{"compound": "SrAgCuSi", "space_group": "R3m", "system": "(11-20) surface, 6.3 Å film", "method": "GGA-PBEsol", "remark": "doubtful: it includes the strain energy of another functional's geometry", "specific surface energy [J m⁻²]": 1.16}
{"compound": "LuSc2N3", "space_group": "#164", "system": "(10-10) face, 5.6 Å film", "method": "GGA-PBEsol", "specific surface energy [J m⁻²]": 3.37}
{"compound": "Nb2VCN2", "space_group": "#139", "system": "(110) face, 6.5 Å film", "method": "GGA-PBEsol", "specific surface energy [J m⁻²]": 1.51}
{"compound": "MgZn3O4", "space_group": "#38", "system": "(010) face, 11.7 Å film", "method": "rigid-ion Morse (force field)", "remark": "doubtful: the cell's symmetry or starting geometry may have kept it from a lower structure", "specific surface energy [J m⁻²]": 2.84}
{"compound": "FeCoB2", "space_group": "#31", "system": "(100) face, 6.0 Å film", "method": "GGA-PBE", "specific surface energy [J m⁻²]": 3.02}
{"compound": "InGa3AlP5", "space_group": "#160", "system": "(11-20) face, 5.9 Å film", "method": "PET-OMAD-S (machine-learned potential)", "specific surface energy [J m⁻²]": 0.87}
{"compound": "CdMnSe2", "space_group": "#160", "system": "(11-20) face, 8.6 Å film", "method": "GGA-PBE", "specific surface energy [J m⁻²]": 0.31}
{"compound": "ZrTaC2", "space_group": "#166", "system": "(10-10) face, 3.7 Å film", "method": "SevenNet-0 (machine-learned potential)", "specific surface energy [J m⁻²]": 2.61}
{"compound": "Ti2Ag", "space_group": "#139", "system": "(001) face, 5.9 Å film", "method": "r2SCAN meta-GGA", "remark": "doubtful: it includes the strain energy of another functional's geometry", "specific surface energy [J m⁻²]": 2.90}
{"compound": "TiAlC2", "space_group": "R-3m", "system": "(10-10) surface, 3.6 Å film", "method": "GGA-PBE", "specific surface energy [J m⁻²]": 1.53}
{"compound": "TaNbP2", "space_group": "#8", "system": "(010) face, 8.3 Å film", "method": "r2SCAN meta-GGA", "remark": "doubtful: it includes the strain energy of another functional's geometry", "specific surface energy [J m⁻²]": 2.89}
{"compound": "face-centered cubic Cu", "system": "(110) face, 6.2 Å film", "method": "GGA-PBE", "specific surface energy [J m⁻²]": 1.95, "lab value": "Cu (Fm-3m): mean surface energy = 1.73 J/m² (at high temperature, in vacuum or inert gas, zero creep)"}
{"compound": "rutile RuO2", "system": "(001) face, 10.8 Å film", "method": "SevenNet-l3i5 (machine-learned potential)", "specific surface energy [J m⁻²]": 2.05}
{"compound": "NiFe", "space_group": "#166", "system": "(10-10) face, 3.6 Å film", "method": "GGA-PBEsol", "specific surface energy [J m⁻²]": 2.66}
{"compound": "LiMg2", "space_group": "#194", "system": "(0001) face, 22.7 Å film", "method": "r²SCAN+D3(BJ)", "remark": "doubtful: it includes the strain energy of another functional's geometry", "specific surface energy [J m⁻²]": 0.88}
{"compound": "NaScPd2", "space_group": "P4/mmm", "system": "(110) surface, 9.1 Å film", "method": "GGA-PBE", "specific surface energy [J m⁻²]": 0.84}
{"compound": "CrB-type TaB", "system": "(001) face, 9.4 Å film", "method": "GGA-PBEsol", "specific surface energy [J m⁻²]": 3.80}
{"compound": "Ti3CN2", "space_group": "#15", "system": "(010) face, 4.5 Å film", "method": "GGA-PBEsol", "specific surface energy [J m⁻²]": 3.66}
{"compound": "FeCoNi", "space_group": "Imm2", "system": "(010) surface, 5.3 Å film", "method": "GGA-PBEsol", "specific surface energy [J m⁻²]": 2.78}
{"compound": "Ba2Ca5", "space_group": "#12", "system": "(100) face, 6.6 Å film", "method": "DFT-LDA", "remark": "doubtful: it includes the strain energy of another functional's geometry", "specific surface energy [J m⁻²]": 0.69}
{"compound": "S-phase MgCuAl2", "system": "(001) face, 10.7 Å film", "method": "PBE+D3(BJ)", "remark": "doubtful: it includes the strain energy of another functional's geometry", "specific surface energy [J m⁻²]": 1.84}
{"compound": "RuCuAl4", "space_group": "#97", "system": "(100) face, 12.0 Å film", "method": "GGA-PBE", "specific surface energy [J m⁻²]": 1.60}
{"compound": "Ti2Ni2GeSi", "space_group": "#31", "system": "(100) face, 5.6 Å film", "method": "GGA-PBE", "specific surface energy [J m⁻²]": 2.32}
{"compound": "B1 YBi", "system": "(110) face, 6.6 Å film", "method": "GGA-PBEsol", "specific surface energy [J m⁻²]": 1.11}
{"compound": "polar orthorhombic HfO2", "space_group": "#29", "system": "(100) face, 7.8 Å film", "method": "SevenNet-0 (machine-learned potential)", "specific surface energy [J m⁻²]": 1.13}
{"compound": "příbramite (CuSbSe2)", "space_group": "#62", "system": "(010) face, 8.1 Å film", "method": "GGA-PBEsol", "remark": "doubtful: it includes the strain energy of another functional's geometry", "specific surface energy [J m⁻²]": 0.42}
{"compound": "hexagonal La2O2S", "space_group": "P-3m1", "system": "(10-11) surface, 9.3 Å film", "method": "SevenNet-l3i5+D3(BJ) (machine-learned potential)", "specific surface energy [J m⁻²]": 0.81}
{"compound": "Pb2SeTe", "space_group": "Pmc21", "system": "(110) surface, 9.5 Å film", "method": "GGA-PBE", "remark": "doubtful: it includes the strain energy of another functional's geometry", "specific surface energy [J m⁻²]": 0.14}
{"compound": "Ru2CuAl6", "space_group": "#12", "system": "(100) face, 12.5 Å film", "method": "r2SCAN meta-GGA", "specific surface energy [J m⁻²]": 1.70}
{"compound": "bcc W", "system": "(111) face, 3.6 Å film", "method": "WC", "remark": "doubtful: it includes the strain energy of another functional's geometry", "specific surface energy [J m⁻²]": 3.80, "lab value": "W (Im-3m): mean surface energy = 2.9 J/m² (crystal-vapor)"}
{"compound": "TiCu", "space_group": "#187", "system": "(11-20) face, 4.1 Å film", "method": "GGA-PBE", "specific surface energy [J m⁻²]": 1.52}
{"compound": "Fe3CoPdNi", "space_group": "Amm2", "system": "(010) surface, 7.3 Å film", "method": "GGA-PBEsol", "specific surface energy [J m⁻²]": 2.52}